First-principles data

Task: estimate the DFT-HSE06 result for the (110) surface of Pb4SnS5 [I4/m] (13.1 Å film).
Answer: ⟨d_NN⟩ 2.673 Å, film thickness t from the outermost nuclear positions 11.81 Å and shortest interatomic contact 2.599 Å

Task: estimate the DFT (LDA) result for Ni at the Si position in FeSi-type cobalt monosilicide (1 of 16 replaced).
Answer: net spin magnetic moment per cell 0.004 μB and maximum local spin moment 0.001 μB

Q: What does DFT-r2SCAN give for S substituting for Br in RbCaBrI2 [P21/m] (1 in 6)?
A: The net spin magnetic moment per cell is 1 μB.

Task: estimate the MACE-MPA-0 (machine-learned potential) result for a PtSbSe(010) slab [Pmn2₁] (15.5 Å thick).
Answer: surface energy 1.13 J/m^2

Task: estimate the MVS result for the (10-11) surface of Au7Ag6 [R-3m] (13.9 Å film).
Answer: work function φ 4.34 eV

Task: estimate the DFT (LDA) result for pyrite-type CdSe₂.
Answer: volume 23.6 Å^3/atom

Task: estimate the HSEsol result for a WTiN₂(112̄0) slab [P3m1] (4.6 Å thick) (remark: doubtful: it includes the strain energy of another functional's geometry).
Answer: surface energy 1.46 J/m^2

Q: What does DFT-PBEsol give for InRu₂Y₃ [P4/mmm]?
A: The calculated E_g is 0.00 eV.